Simulation summary

Rb2TiO3 in Cmcm | HSE06, on the structure from r2SCAN | electronic permittivity in HSE06 3.09